a (001) superlattice of rutile TiO2 and SnO2, 3 and 1 cation planes in turn, stress-free, space group Imma, the ideal rutile cell's axes a ≤ b / r2SCAN+rVV10 (remark: not checked against measurements) / unit-cell edge length a 4.635 Å / b-axis length 4.635 Å / lattice constant c 3.018 Å / unit-cell volume per formula unit (V/Z) 32.42 Å³ / largest deviation of α, β or γ from 90° 0.5 deg
layered hexagonal (held flat) GaN with Zn on 2.08% of the cation sites and O on 2.08% of the anion sites, stress-free, one quasi-random Ga47ZnN47O cell / r2SCAN+rVV10 (remark: not checked against measurements) / unit-cell edge length a 3.302 Å / c 4.707 Å
Zn+V co-substituted AlN in the zinc blende structure (cation site fractions: Zn 25%, V 12.5%), fully relaxed Al30Zn12V6N48 supercell, one special quasi-random structure / GGA-PBEsol (remark: not checked against measurements) / unit-cell edge length a 4.432 Å
4-formula-unit SrTiO3 perovskite supercell with 1 Zr substituted for Ti, film orientation: (001), biaxial strain: -2%, SG: P4, axes: pseudocubic, a ≤ b / GGA-PBEsol (remark: not checked against measurements; for one orientation of the dopants) / unit-cell edge length a 3.868 Å / b-axis length 3.868 Å / lattice constant c 4.040 Å / unit-cell volume per formula unit (V/Z) 60.46 Å³ / mean metal–anion–metal bridging angle between octahedra 167.3 deg